1. (110) Cd1 Pb4 S5 surface (space group I4), film 6.5 angstroms in thickness: TM ionization potential 4.7 eV